First-principles data

Ta3NbW2Ag2 (space group Pmm2), at 3 GPa; r2SCAN; volume: 17.1 Å³ per atom
Mg2ZnSe2Te (space group I-4m2); RS-DDH; computed band gap: 2.76 eV
paraelectric LiNbO3 (space group R-3c); HSE06; mean electron mass: 0.59 electron masses
Li2HgSnSSe3 (space group Cm); PBEsol; mean electron mass: 0.14 electron masses
PbGd2NiO5 (space group Immm); PET-OMat-S (machine-learned potential); volume: 14.1 Å³ per atom
Cd2Be4Se3Te3 (space group P3m1), +1.6% biaxial strain in the (0001) plane; CAM-B3LYP; computed smallest direct gap: 4.058 eV
Co7Pt (space group Fm-3m), +2% biaxial strain in the (001) plane; PBEsol; density: 11.09 g/cm³; mean distance to the nearest neighbour: 2.507 Å; shortest distance from Pt to its first shell of neighbours: 2.507 Å; longest distance from Pt to its first shell of neighbours: 2.561 Å; strain normal to the (001) plane: -2.362 %
LaPtGaN (space group P4/nmm), -1.2% uniaxial strain along [100]; PBEsol; computed band gap: 0.00 eV